crystal & symmetry & method & remark & mixing energy relative to BaO and CaO in the Fm-3m structure [meV/atom] \\
\hline
cubic ordered Ba0.25Ca0.75O & #221 & rigid-ion Morse (force field) & doubtful: the cell and its end members may not have kept one structure & 162.1 \\
cubic ordered Ba0.75Ca0.25O & #221 & r2SCAN+rVV10 & doubtful: it includes the strain energy of another functional's geometry & 130.6 \\